DFT results

formula	space group	functional	maximum on-site magnetic moment [Bohr magnetons]	magnetization [T]	ferromagnetic stabilization energy relative to the lowest competing magnetic order [meV per magnetic atom]
Ba₃Nb₂Tc₂O₁₂	Amm2, no. 38	r²SCAN	1.48	0.00	-398.7